vdW-DF2 predicts that CF3 on a (2×2)-O overlayer at hcp hollows on Ru(0001), θ_O = 1/4 ML (adsorbed without dissociation, 0.99/nm²) has a shortest bond from adsorbate C to surface Ru of 2.19 Å.